Calculated properties

We ran r2SCAN+rVV10 with HSE06 band edges on orthorhombic BaH<sub>2</sub> (001)/hexagonal CdS (10-10) and found that its valence offset (film less substrate) is 0.372 eV and its conduction offset (film less substrate) is 2.06 eV. When P63/mmc CuScO2(11-20) on Pm-3m SrTiO3(100) is calculated with r2SCAN+rVV10 with HSE06 band edges, the valence offset (film less substrate) is 0.997 eV and the conduction offset (film less substrate) is 1.31 eV. When I4/mmm Ba2ZrO4(001) on Pm-3m BaZrO3(100) is calculated with r2SCAN+rVV10 with HSE06 band edges, the valence offset (film less substrate) is 0.0950 eV and the conduction offset (film less substrate) is 0.0258 eV. When orthorhombic KCuO<sub>2</sub> (110)/hexagonal ZnO (10-10) is calculated with r2SCAN+rVV10 with HSE06 band edges, the valence offset (film less substrate) is -1.39 eV and the conduction offset (film less substrate) is -0.972 eV. When cubic BaF<sub>2</sub> (110)/cubic Na<sub>3</sub>OCl (110) is calculated with r2SCAN+rVV10 with HSE06 band edges, the valence offset (film less substrate) is -3.79 eV and the conduction offset (film less substrate) is 1.39 eV. We ran r2SCAN+rVV10 with HSE06 band edges on rhombohedral Sr<sub>3</sub>P<sub>2</sub>O<sub>8</sub> (01-12)/tetragonal InGaSb<sub>2</sub> (100) [zincblende (110)], coincidence cell 2 and found that its valence offset (film less substrate) is -3.16 eV and its conduction offset (film less substrate) is 4.27 eV. We ran r2SCAN+rVV10 with HSE06 band edges on tetragonal CsN<sub>3</sub> (112)/cubic InP (100) and found that its valence offset (film less substrate) is -2.37 eV and its conduction offset (film less substrate) is 1.65 eV. When cubic BeTe (110)/hexagonal SrCuAs (10-10) is calculated with r2SCAN+rVV10 with HSE06 band edges, the valence offset (film less substrate) is -1.29 eV and the conduction offset (film less substrate) is 0.574 eV. When cubic GeTe (100)/tetragonal BaO<sub>2</sub> (001) is calculated with r2SCAN+rVV10 with HSE06 band edges, the valence offset (film less substrate) is 1.62 eV and the conduction offset (film less substrate) is -1.95 eV. When cubic RuGe (100)/monoclinic Ag<sub>2</sub>SiS<sub>3</sub> (001) is calculated with r2SCAN+rVV10 with HSE06 band edges, the valence offset (film less substrate) is 1.06 eV and the conduction offset (film less substrate) is -0.897 eV. We ran r2SCAN+rVV10 with HSE06 band edges on trigonal La<sub>2</sub>O<sub>2</sub>Se (0001)/cubic Gd<sub>2</sub>O<sub>3</sub> (110) (remark: 4f levels left out) and found that its valence offset (film less substrate) is 1.69 eV and its conduction offset (film less substrate) is -0.439 eV. We ran r2SCAN+rVV10 with HSE06 band edges on cubic InP (110)/tetragonal CuGaS<sub>2</sub> (101), coincidence cell 2 and found that its valence offset (film less substrate) is 0.225 eV and its conduction offset (film less substrate) is -0.577 eV. We ran r2SCAN+rVV10 with HSE06 band edges on cubic In<sub>2</sub>O<sub>3</sub> (100)/tetragonal ZnP<sub>2</sub> (001) and found that its valence offset (film less substrate) is -1.76 eV and its conduction offset (film less substrate) is -1.28 eV. We ran r2SCAN+rVV10 with HSE06 band edges on Immm LiC(101) on Pm-3m BaSnO3(110) and found that its valence offset (film less substrate) is -0.0187 eV and its conduction offset (film less substrate) is 2.04 eV. We ran r2SCAN+rVV10 with HSE06 band edges on rhombohedral RbErO<sub>2</sub> (0001)/cubic HfO<sub>2</sub> (111) (remark: 4f levels left out) and found that its valence offset (film less substrate) is 4.20 eV and its conduction offset (film less substrate) is 3.86 eV. When rhombohedral Sb<sub>2</sub>Te<sub>3</sub> (0001)/orthorhombic PdP<sub>2</sub>O<sub>6</sub> (210) is calculated with r2SCAN+rVV10 with HSE06 band edges, the valence offset (film less substrate) is 1.89 eV and the conduction offset (film less substrate) is -1.85 eV. When cubic CsHgF<sub>3</sub> (100)/cubic SrTiO<sub>3</sub> (100), coincidence cell 3 is calculated with r2SCAN+rVV10 with HSE06 band edges, the valence offset (film less substrate) is -0.935 eV and the conduction offset (film less substrate) is -1.94 eV. When I-42d CuAlS2(101) on C2/m In2Ge2O7(010) is calculated with r2SCAN+rVV10 with HSE06 band edges, the valence offset (film less substrate) is 2.08 eV and the conduction offset (film less substrate) is 1.34 eV. We ran r2SCAN+rVV10 with HSE06 band edges on monoclinic SrAl<sub>4</sub>O<sub>7</sub> (100)/monoclinic Ga<sub>2</sub>O<sub>3</sub> (100) and found that its valence offset (film less substrate) is 0.350 eV and its conduction offset (film less substrate) is 1.77 eV. We ran r2SCAN+rVV10 with HSE06 band edges on Fd-3m MgAl2O4(110) on P-43m Cu3TaTe4(110) and found that its valence offset (film less substrate) is -3.37 eV and its conduction offset (film less substrate) is 2.27 eV. When rhombohedral BaTiO<sub>3</sub> (11-20)/tetragonal CuInSe<sub>2</sub> (110) is calculated with r2SCAN+rVV10 with HSE06 band edges, the valence offset (film less substrate) is -2.72 eV and the conduction offset (film less substrate) is 0.201 eV. When Fm-3m TmN(100) on Fd-3m Ge(111) is calculated with r2SCAN+rVV10 with HSE06 band edges (remark: 4f levels left out), the valence offset (film less substrate) is -0.716 eV and the conduction offset (film less substrate) is -0.452 eV. When rhombohedral NaHoS<sub>2</sub> (10-14)/trigonal MgI<sub>2</sub> (01-11) is calculated with r2SCAN+rVV10 with HSE06 band edges (remark: 4f levels left out), the valence offset (film less substrate) is -0.167 eV and the conduction offset (film less substrate) is -1.19 eV. When rhombohedral CuGaO<sub>2</sub> (01-12)/orthorhombic PdSe<sub>2</sub> (001) is calculated with r2SCAN+rVV10 with HSE06 band edges, the valence offset (film less substrate) is -0.900 eV. We ran r2SCAN+rVV10 with HSE06 band edges on hexagonal ZnS (10-10) [4H polytype]/orthorhombic CuSbS<sub>2</sub> (001) and found that its valence offset (film less substrate) is -0.490 eV and its conduction offset (film less substrate) is 1.31 eV. When orthorhombic CaCl<sub>2</sub> (010)/trigonal BaMg<sub>2</sub>Bi<sub>2</sub> (0001) is calculated with r2SCAN+rVV10 with HSE06 band edges, the valence offset (film less substrate) is -4.69 eV and the conduction offset (film less substrate) is 1.78 eV. When tetragonal CaWO<sub>4</sub> (001)/orthorhombic K<sub>2</sub>S<sub>3</sub> (010) is calculated with r2SCAN+rVV10 with HSE06 band edges, the valence offset (film less substrate) is -2.88 eV and the conduction offset (film less substrate) is 0.332 eV. We ran r2SCAN+rVV10 with HSE06 band edges on cubic ZnTe (110)/cubic CuI (110) and found that its valence offset (film less substrate) is 0.103 eV and its conduction offset (film less substrate) is -0.419 eV. We ran r2SCAN+rVV10 with HSE06 band edges on cubic InSb (110)/tetragonal ZnF<sub>2</sub> (100) and found that its valence offset (film less substrate) is 4.98 eV and its conduction offset (film less substrate) is -1.08 eV. When trigonal CaMg<sub>2</sub>N<sub>2</sub> (10-11)/hexagonal ZnO (10-10) is calculated with r2SCAN+rVV10 with HSE06 band edges, the valence offset (film less substrate) is 1.82 eV and the conduction offset (film less substrate) is 2.61 eV. We ran r2SCAN+rVV10 with HSE06 band edges on cubic DyNiSb (110)/cubic KBr (100) (remark: 4f levels left out) and found that its valence offset (film less substrate) is 4.55 eV and its conduction offset (film less substrate) is -0.539 eV. When Immm Rb2PtS2(001) on Cmc21 Y3GaO6(110) is calculated with r2SCAN+rVV10 with HSE06 band edges, the valence offset (film less substrate) is 2.38 eV and the conduction offset (film less substrate) is -0.644 eV.